Computed values

Tb3Ir3Ga8 (space group Immm) by DFT (r2SCAN) => unscreened plasma energy of free electrons 2.95 eV, least unscreened plasma energy over polarisations 2.17 eV, lowest plasmon 14.57 eV, sunlight absorbed by an opaque piece 46 %, daylight through a 10 nm film 23 %, width of hyperbolic range 0.00 eV
V5MoAl2 (space group #139) by DFT (r2SCAN) => unscreened plasma energy of free electrons 2.64 eV, least unscreened plasma energy over polarisations 1.92 eV, lowest plasmon 19.38 eV, plasmonic quality −ε1/ε2 at 633 nm 0.03, sunlight absorbed by an opaque piece 40 %, daylight through a 10 nm film 16 %
Ba2AgAu3Zn4 (space group P-4m2) by DFT (r2SCAN) => unscreened plasma energy of free electrons 4.36 eV, least unscreened plasma energy over polarisations 3.62 eV, lowest plasmon 7.95 eV, plasmonic quality −ε1/ε2 at 633 nm 0.74, sunlight absorbed by an opaque piece 33 %, daylight through a 10 nm film 29 %
YSc2P3 (space group #164) by DFT (r2SCAN) => unscreened plasma energy of free electrons 2.42 eV, lowest plasmon 0.60 eV, width of clear window above plasmon 0.27 eV, sunlight absorbed by an opaque piece 60 %, daylight through a 10 nm film 35 %, width of hyperbolic range 0.00 eV
YAg2Zn5 (space group Immm) by DFT (r2SCAN) => unscreened plasma energy of free electrons 5.74 eV, least unscreened plasma energy over polarisations 4.73 eV, lowest plasmon 11.32 eV, plasmonic quality −ε1/ε2 at 633 nm 0.85, sunlight absorbed by an opaque piece 28 %, daylight through a 10 nm film 29 %
BaIrAuBi2 (space group #11) by r²SCAN+rVV10 => unscreened plasma energy of free electrons 3.93 eV, least unscreened plasma energy over polarisations 2.97 eV, lowest plasmon 11.15 eV, plasmonic quality −ε1/ε2 at 633 nm 0.04, sunlight absorbed by an opaque piece 47 %, daylight through a 10 nm film 32 %
YCu2Al (space group P63/mmc) by DFT (r2SCAN) => unscreened plasma energy of free electrons 4.97 eV, least unscreened plasma energy over polarisations 3.66 eV, lowest plasmon 13.70 eV, plasmonic quality −ε1/ε2 at 633 nm 0.21, sunlight absorbed by an opaque piece 40 %, daylight through a 10 nm film 33 %
LiPt2CdGa2 (space group #164) by DFT (r2SCAN) => unscreened plasma energy of free electrons 7.47 eV, least unscreened plasma energy over polarisations 6.70 eV, lowest plasmon 13.36 eV, plasmonic quality −ε1/ε2 at 633 nm 1.3, sunlight absorbed by an opaque piece 24 %, daylight through a 10 nm film 32 %
K3Na2AlF9 (space group #164) by DFT (r2SCAN) => unscreened plasma energy of free electrons 0.70 eV, least unscreened plasma energy over polarisations 0.02 eV, lowest plasmon 1.30 eV, width of clear window above plasmon 10.11 eV, sunlight absorbed by an opaque piece 88 %, daylight through a 10 nm film 100 %
IrPtCu2 (space group #166) by DFT (r2SCAN) => unscreened plasma energy of free electrons 6.29 eV, least unscreened plasma energy over polarisations 3.93 eV, lowest plasmon 16.16 eV, plasmonic quality −ε1/ε2 at 633 nm 0.65, sunlight absorbed by an opaque piece 28 %, daylight through a 10 nm film 22 %
La2Zn3Ga5 (space group #72) by DFT (r2SCAN) => unscreened plasma energy of free electrons 4.09 eV, least unscreened plasma energy over polarisations 3.42 eV, lowest plasmon 13.41 eV, sunlight absorbed by an opaque piece 38 %, daylight through a 10 nm film 17 %, width of hyperbolic range 0.00 eV
In2RhS4 (space group #74) by DFT (r2SCAN) => unscreened plasma energy of free electrons 2.24 eV, least unscreened plasma energy over polarisations 1.94 eV, lowest plasmon 17.14 eV, sunlight absorbed by an opaque piece 69 %, daylight through a 10 nm film 61 %, width of hyperbolic range 0.00 eV
CaCu4Si2 (space group I4/mcm) by DFT (r2SCAN) => unscreened plasma energy of free electrons 5.26 eV, least unscreened plasma energy over polarisations 5.06 eV, lowest plasmon 15.27 eV, sunlight absorbed by an opaque piece 45 %, daylight through a 10 nm film 34 %, width of hyperbolic range 0.00 eV
LaMgAl (space group Imma) by DFT (r2SCAN) => unscreened plasma energy of free electrons 3.78 eV, least unscreened plasma energy over polarisations 2.98 eV, lowest plasmon 11.90 eV, plasmonic quality −ε1/ε2 at 633 nm 0.41, sunlight absorbed by an opaque piece 35 %, daylight through a 10 nm film 20 %
CaGdNi2P2 (space group #194) by DFT (r2SCAN) => unscreened plasma energy of free electrons 3.82 eV, least unscreened plasma energy over polarisations 0.88 eV, lowest plasmon 16.13 eV, sunlight absorbed by an opaque piece 51 %, daylight through a 10 nm film 37 %, width of hyperbolic range 0.14 eV
Hf3PdPt2Zn2Al (space group Amm2) by DFT (r2SCAN) => unscreened plasma energy of free electrons 3.88 eV, least unscreened plasma energy over polarisations 2.14 eV, lowest plasmon 15.26 eV, sunlight absorbed by an opaque piece 45 %, daylight through a 10 nm film 17 %, width of hyperbolic range 0.00 eV